Simulation summary

Q: What does HSE06 give for Ga2AlBN4 (#111)?
A: The ΔH_f is -0.80 eV per atom.

Task: estimate the PET-MAD-S 1.6 (machine-learned potential) result for TaNbSi4 (#8) (remark: without LO-TO splitting).
Answer: top zone-centre optical mode 405 1/cm

Task: estimate the HSE06 result for ScHf3Nb2 (#189).
Answer: density of states within about 0.2 eV of the Fermi energy 0.900 states/eV per atom

Q: What does HSE06 give for Ni5SbTe2 (#139) (at 8 GPa)?
A: The density of states within about 0.2 eV of the Fermi energy is 0.423 states/eV per atom.

Q: What does r²SCAN give for cubic perovskite CsMgCl3 (at 2 GPa)?
A: The wavenumber of the lowest-lying optical phonon at the Brillouin zone centre (negative if imaginary) is 94.08 1/cm, the average high-frequency dielectric constant is 2.928, the polarization-averaged long-wavelength refractive index is 1.711 and the optical anisotropy Δn (n_e − n_o) is 0.000.

Task: estimate the PET-OMAD-S (machine-learned potential) result for AgCuGa2 (#25).
Answer: volume per atom 15.2 Å³/atom

Q: What does BEEF-vdW give for As4Se3 (#166)?
A: The volume per atom is 24.7 Å³/atom.

Task: estimate the vdW-DF-C09 result for Sr2LaFe2RuO9 (#164).
Answer: density of states within about 0.4 eV of the Fermi energy 0.390 states/eV per atom, spin polarization around the Fermi energy -19.80 % and largest atomic spin magnetic moment 2.902 μ_B

Task: estimate the HSE06 result for RhSbSe (#198) (at 10 GPa) (remark: without LO-TO splitting).
Answer: top zone-centre optical mode 286 1/cm

Task: estimate the HSE06 result for Ga4PAsSb2 (#25) (remark: without LO-TO splitting).
Answer: top zone-centre optical mode 332 1/cm

Task: estimate the HSE06 result for ZrPtPdZn (#216).
Answer: ΔH_f -0.92 eV per atom

Task: estimate the HSE06 result for PbZrP2O8 (P-3m1) (on the lattice of BaZrP2O8).
Answer: wavenumber of the lowest-lying optical phonon at the Brillouin zone centre (negative if imaginary) -86.46 1/cm

Q: What does r²SCAN give for Al2GeO (I-42d)?
A: The volume per atom is 15.7 Å³/atom.

Q: What does PBEsol give for Ga4Al2N4SbP (Cm) (+3% biaxial strain in the (100) plane)?
A: The wavenumber of the lowest-lying optical phonon at the Brillouin zone centre (negative if imaginary) is 88.37 1/cm.

Task: estimate the PET-OMAD-S (machine-learned potential) result for SrAgSeCl (#129).
Answer: bulk modulus K 44 GPa

Q: What does r²SCAN give for In2Ga3AlP6 (#156) (remark: without LO-TO splitting)?
A: The top zone-centre optical mode is 453 1/cm.